Simulation summary

MACE-MPA-0 (machine-learned potential) gives a neutral zinc antisite on the indium site (site 2 of 3) in Ba2Zn3In4Sn (space group P-4m2, No. 115) (pure-element reservoirs, 30-atom supercell) a defect formation energy of 0.41 eV.

r2SCAN+rVV10 gives a neutral missing iridium atom in IrCo2Ni3Si6 (space group Pmm2, No. 25) (pure-element reservoirs, 48-atom supercell) (remark: doubtful: it includes the strain energy of another functional's geometry) a defect formation energy of 1.76 eV.

hybrid DFT (HSE06) gives neutral oxygen at an interstitial site in Au5Ag (space group Amm2, No. 38) (Ag-rich case, periodic cell with 36 atoms) (remark: doubtful: it includes the strain energy of another functional's geometry) a defect formation energy of 1.76 eV.

DFT-PBEsol gives a neutral missing tin atom in Ca2ZnSn (space group P4/mmm, No. 123) (pure-element reservoirs, 32-atom supercell) a defect formation energy of 1.73 eV.

r2SCAN+D3(BJ)-ATM gives a neutral missing phosphorus atom (site 1 of 2) in Ga5AlP2As4 (space group Pmm2, No. 25) (pure-element reservoirs, 24-atom supercell) a defect formation energy of 3.39 eV.

DFT (r2SCAN) predicts that a neutral missing chlorine atom in K2SCl6 (space group Fm-3m, No. 225) (pure-element reservoirs, 36-atom supercell) has a defect formation energy of 1.10 eV.

WC predicts that a neutral C interstitial in LaScNi10 (space group Pmmm) (24-atom cell, from the pure elements) (remark: doubtful: it includes the strain energy of another functional's geometry) has a defect formation energy of 0.96 eV.

DFT-PBEsol predicts that a neutral missing calcium atom in Ca4RhPd3 (space group P4/mmm, No. 123) (pure-element reservoirs, 32-atom supercell) (remark: doubtful) has a defect formation energy of 3.15 eV.

DFT-PBEsol predicts that a neutral Y vacancy (next to 12 Co, 3 Mg and 1 Y) in MgY3Co8 (space group R3m) (36-atom cell, from the pure elements) has a defect formation energy of 3.00 eV.

hybrid DFT (HSE06) gives a neutral vanadium antisite on the nickel site in Ni2VPO7 (space group Cm, No. 8) (pure-element reservoirs, 33-atom supercell) a defect formation energy of -3.19 eV.

AM05 gives a neutral missing aluminum atom (site 3 of 4) in FeAl5 (space group P2_1/m, No. 11) (Fe-rich case, periodic cell with 36 atoms) (remark: doubtful: it includes the strain energy of another functional's geometry) a defect formation energy of 1.29 eV.

r2SCAN+rVV10 predicts that a neutral missing gold atom in Ti2MoAu (space group P4/mmm, No. 123) (pure-element reservoirs, 32-atom supercell) has a defect formation energy of 2.45 eV.

optB86b-vdW predicts that a neutral hafnium antisite on the iridium site in Hf3Ir2Au3 (space group P-62m, No. 189) (pure-element reservoirs, 24-atom supercell) (remark: doubtful: it includes the strain energy of another functional's geometry) has a defect formation energy of 3.23 eV.

DFT-PBEsol predicts that a neutral missing nitrogen atom (site 1 of 2) in Ga6N2P3As (space group P3m1, No. 156) (pure-element reservoirs, 36-atom supercell) has a defect formation energy of 1.22 eV.

WC predicts that a neutral Pd vacancy in HfPd2P2 (space group P-3m1) (30-atom cell, from the pure elements) (remark: doubtful: it includes the strain energy of another functional's geometry) has a defect formation energy of 1.32 eV.

hybrid DFT (HSE06) gives a neutral silicon antisite on the germanium site (site 1 of 2) in Ge3Si5 (space group P-4m2, No. 115) (Ge-rich case, periodic cell with 32 atoms) (remark: doubtful: it includes the strain energy of another functional's geometry) a defect formation energy of -0.05 eV.

PET-OMat-S (machine-learned potential) gives a neutral Mn-on-Al antisite in YMn2Al2C (space group P4/mmm) (24-atom cell, from the pure elements) a defect formation energy of 1.32 eV.

DFT (r2SCAN) gives a neutral missing phosphorus atom in Ta2BP (space group P6_3/mmc, No. 194) (pure-element reservoirs, 32-atom supercell) a defect formation energy of 3.75 eV.

hybrid DFT (HSE06) predicts that a neutral missing aluminum atom (9-fold site) in Ca3Al4Sn2 (space group P31m, No. 157) (pure-element reservoirs, 54-atom supercell) (remark: doubtful: it includes the strain energy of another functional's geometry) has a defect formation energy of 1.02 eV.

optPBE-vdW predicts that a neutral Cu vacancy (site 2 of 3) in Sr2Cu4AlGe3 (space group P-4m2) (30-atom cell, from the pure elements) (remark: doubtful: it includes the strain energy of another functional's geometry) has a defect formation energy of 0.95 eV.

DFT-PBEsol gives a neutral Ge vacancy (next to 2 Hf, 3 Pd and 4 Sc) in Sc2HfPd3Ge3 (space group Amm2) (36-atom cell, from the pure elements) a defect formation energy of 3.10 eV.

SOGGA predicts that a neutral calcium antisite on the nickel site (site 2 of 4) in Ca3YNi8 (space group Cm, No. 8) (pure-element reservoirs, 36-atom supercell) (remark: doubtful: it includes the strain energy of another functional's geometry) has a defect formation energy of 2.00 eV.

DFT-PBEsol predicts that a neutral missing rhodium atom in Sr3RhN3 (space group P6_3/m, No. 176) (pure-element reservoirs, 28-atom supercell) has a defect formation energy of 3.65 eV.

rMS-RPBEl gives a neutral missing gold atom in BaCaAu2Sb2 (space group P-3m1, No. 164) (pure-element reservoirs, 24-atom supercell) (remark: doubtful: it includes the strain energy of another functional's geometry) a defect formation energy of 0.96 eV.

MACE-MPA-0+D3(BJ) (machine-learned potential) predicts that a neutral missing copper atom (site 1 of 2) in Cu2InAlS2Se2 (space group C2, No. 5) (pure-element reservoirs, 32-atom supercell) has a defect formation energy of 0.14 eV.

DFT (r2SCAN) gives a neutral B vacancy in CoGaB2O6 (space group R-3) (40-atom cell, from the pure elements) (remark: doubtful: the run may have ended in a false, metastable or unconverged electronic or spin state) a defect formation energy of 9.88 eV.

SOGGA gives a neutral aluminum antisite on the zinc site in Y3Zn2Al7 (space group R-3m, No. 166) (pure-element reservoirs, 48-atom supercell) (remark: doubtful: it includes the strain energy of another functional's geometry) a defect formation energy of 0.39 eV.

DFT (LDA) predicts that a neutral nitrogen antisite on the phosphorus site (site 2 of 2) in In4NP3 (space group Pmm2, No. 25) (pure-element reservoirs, 32-atom supercell) (remark: doubtful: it includes the strain energy of another functional's geometry) has a defect formation energy of 1.11 eV.

DFT-PBEsol gives a neutral missing antimony atom (4-fold site) in CaNiSb2 (space group P4/nmm, No. 129) (pure-element reservoirs, 32-atom supercell) a defect formation energy of 2.83 eV.

MACE-MPA-0 (machine-learned potential) predicts that a neutral As vacancy in Hf6CuAs2 (space group P31m) (27-atom cell, from the pure elements) has a defect formation energy of 4.02 eV.

PET-MAD-S 1.6 (machine-learned potential) gives a neutral missing fluorine atom (5-fold site) in Cs2ZnF5 (space group P4/mmm, No. 123) (pure-element reservoirs, 32-atom supercell) a defect formation energy of 0.66 eV.

BEEF-vdW predicts that a neutral silicon antisite on the germanium site (site 5 of 11) in Sn2Ge11Si3 (space group Pm, No. 6) (pure-element reservoirs, 32-atom supercell) (remark: doubtful: it includes the strain energy of another functional's geometry) has a defect formation energy of 0.12 eV.